We ran r2SCAN+rVV10 on WReS4 [#187] and found that its electronic DOS in a window of about ±0.2 eV centered on the Fermi energy is 0.369 states/eV per atom, its degree of spin polarisation around EF is 73.90 % and its largest single-site spin moment (m_max) is 0.838 Bohr magnetons. When TaPtAl2 [I4/mmm] is calculated with DFT-PBE, the electronic DOS in a window of about ±0.2 eV centered on the Fermi energy is 0.572 states/eV per atom and the avg. Fermi velocity vF is 3.556 10⁵ m/s. When AlGa [P4/mmm] (at 6 GPa) is calculated with rVV10 (remark: doubtful), the electronic DOS in a window of about ±0.2 eV centered on the Fermi energy is 0.367 states/eV per atom. When GaBBi2 [#156] ((0001) biaxial strain, ε = +0.8%) is calculated with r2SCAN+rVV10, the electronic DOS in a window of about ±0.2 eV centered on the Fermi energy is 0.195 states/eV per atom. We ran rSCAN on a nanosheet of RuPd4AlI2 and found that its electronic DOS in a window of about ±0.2 eV centered on the Fermi energy is 0.707 states/eV per atom. When FeB-type HfSi (-2% [100] uniaxial strain) is calculated with rev-vdW-DF2, the electronic DOS in a window of about ±0.2 eV centered on the Fermi energy is 0.214 states/eV per atom, the strain energy Es is 4.040 meV per atom and the uniaxial stress (tension positive) is -3.751 GPa. We ran r2SCAN+D4 on AgIn [#123] ((001) biaxial strain, ε = +3.6%) and found that its electronic DOS in a window of about ±0.2 eV centered on the Fermi energy is 0.350 states/eV per atom and its mean biaxial stress (tension positive) is 2.678 GPa. We ran DFT-PBEsol on CrMoC [P3m1] and found that its electronic DOS in a window of about ±0.2 eV centered on the Fermi energy is 0.664 states/eV per atom and its avg. Fermi velocity vF is 4.214 10⁵ m/s. When Sr2CrReO6 [Fm-3m] is calculated with r2SCAN+rVV10 (remark: doubtful), the electronic DOS in a window of about ±0.2 eV centered on the Fermi energy is 0.522 states/eV per atom. We ran LAK on Zr3TaAl2C2 [#156] (-1.5% [0001] uniaxial strain) and found that its electronic DOS in a window of about ±0.2 eV centered on the Fermi energy is 0.331 states/eV per atom. We ran DFT (r2SCAN) on Ni3CuIn2 [#187] and found that its electronic DOS in a window of about ±0.2 eV centered on the Fermi energy is 0.512 states/eV per atom. We ran r2SCAN+rVV10 on NbMoSe4 [#187] and found that its electronic DOS in a window of about ±0.2 eV centered on the Fermi energy is 0.446 states/eV per atom. We ran r2SCAN+rVV10 on CoNi3Si2 [#164] (remark: doubtful: the average over energy may be far from the value at the Fermi level itself, and can even change the other way) and found that its electronic DOS in a window of about ±0.2 eV centered on the Fermi energy is 0.546 states/eV per atom. When δ-VN is calculated with DFT (r2SCAN), the electronic DOS in a window of about ±0.2 eV centered on the Fermi energy is 0.828 states/eV per atom and the avg. Fermi velocity vF is 4.483 10⁵ m/s. We ran DFT (LDA) on NbPt3 [#221] and found that its electronic DOS in a window of about ±0.2 eV centered on the Fermi energy is 1.310 states/eV per atom, its avg. Fermi velocity vF is 2.615 10⁵ m/s, its G_VRH is 94.42 GPa, its aggregate Young's modulus Y (VRH) is 256.0 GPa, its second-order elastic constant C11 is 403.8 GPa and its second-order elastic constant C12 is 240.9 GPa. We ran DFT-PBEsol on Fe2CoNi [P4/mmm] (+2% biaxial strain in the (001) plane) and found that its electronic DOS in a window of about ±0.2 eV centered on the Fermi energy is 1.115 states/eV per atom, its avg. Fermi velocity vF is 2.632 10⁵ m/s, its degree of spin polarisation around EF is -74.75 %, its largest single-site spin moment (m_max) is 2.683 Bohr magnetons and its mean biaxial stress (tension positive) is 4.129 GPa. When RbC8 [P6/mmm] is calculated with PBE+D3(BJ), the electronic DOS in a window of about ±0.2 eV centered on the Fermi energy is 0.232 states/eV per atom. We ran DFT-PBE on NbTa3Ge4 [Pmmm] and found that its electronic DOS in a window of about ±0.2 eV centered on the Fermi energy is 0.458 states/eV per atom. We ran DFT (r2SCAN) on beta-tin Ge [I41/amd] and found that its electronic DOS in a window of about ±0.2 eV centered on the Fermi energy is 0.367 states/eV per atom and its avg. Fermi velocity vF is 13.97 10⁵ m/s. When Bi2TiAlO6 [#38] (+2% [010] uniaxial strain) is calculated with DFT-PBEsol, the electronic DOS in a window of about ±0.2 eV centered on the Fermi energy is 0.370 states/eV per atom, the degree of spin polarisation around EF is 40.29 %, the largest single-site spin moment (m_max) is 0.357 Bohr magnetons, the strain energy Es is 2.616 meV per atom and the uniaxial stress (tension positive) is 3.737 GPa. When AgCuSn [#139] (-2.4% [110] uniaxial strain) is calculated with DFT (LDA), the electronic DOS in a window of about ±0.2 eV centered on the Fermi energy is 0.312 states/eV per atom. We ran DFT-PBEsol on CoNi3GeSi3 [Pm] (+3% biaxial strain in the (010) plane) and found that its electronic DOS in a window of about ±0.2 eV centered on the Fermi energy is 0.319 states/eV per atom, its strain energy Es is 5.503 meV per atom and its mean biaxial stress (tension positive) is 2.827 GPa. We ran DFT-PBE on La2FeNiGa4 [#38] ((001) biaxial strain, ε = +1.2%) and found that its electronic DOS in a window of about ±0.2 eV centered on the Fermi energy is 0.730 states/eV per atom, its degree of spin polarisation around EF is -4.70 %, its largest single-site spin moment (m_max) is 2.066 Bohr magnetons, its strain energy Es is 2.191 meV per atom and its mean biaxial stress (tension positive) is 1.550 GPa. We ran AM05 on ZnMnSb2 [#129] (remark: not the ground state; doubtful) and found that its electronic DOS in a window of about ±0.2 eV centered on the Fermi energy is 0.736 states/eV per atom. We ran DFT (LDA) on ordered InP0.25Sb0.75 [#156] and found that its electronic DOS in a window of about ±0.2 eV centered on the Fermi energy is 0.060 states/eV per atom. When CuZr [#8] ((001) biaxial strain, ε = +0.75%) is calculated with DFT-PBE, the electronic DOS in a window of about ±0.2 eV centered on the Fermi energy is 1.036 states/eV per atom, the strain energy Es is 0.509 meV per atom and the mean biaxial stress (tension positive) is 0.918 GPa. We ran DFT-PBE on GeSb2Te4 [#166] ((0001) biaxial strain, ε = +2.4%) and found that its electronic DOS in a window of about ±0.2 eV centered on the Fermi energy is 0.426 states/eV per atom. When MnPtNi2 [#65] is calculated with DFT-PBEsol (remark: not the ground state), the electronic DOS in a window of about ±0.2 eV centered on the Fermi energy is 0.906 states/eV per atom, the avg. Fermi velocity vF is 3.231 10⁵ m/s, the degree of spin polarisation around EF is -4.60 % and the largest single-site spin moment (m_max) is 3.471 Bohr magnetons. When a nanosheet of TaSnS4 is calculated with PW91 (remark: doubtful), the electronic DOS in a window of about ±0.2 eV centered on the Fermi energy is 0.216 states/eV per atom. We ran DFT-PBEsol on SrZn5 [#191] and found that its electronic DOS in a window of about ±0.2 eV centered on the Fermi energy is 0.376 states/eV per atom and its melting temperature Tm is 920.8 K. When SrHg [#221] is calculated with DFT-PBE, the electronic DOS in a window of about ±0.2 eV centered on the Fermi energy is 0.687 states/eV per atom, the avg. Fermi velocity vF is 6.006 10⁵ m/s, the ħω_p (directional average) is 4.997 eV and the mean ρ0 × λ over crystal directions is 14.81 10⁻¹⁶ Ω m². When AlB3As4 [#25] is calculated with PBE+D3(BJ), the electronic DOS in a window of about ±0.2 eV centered on the Fermi energy is 0.057 states/eV per atom.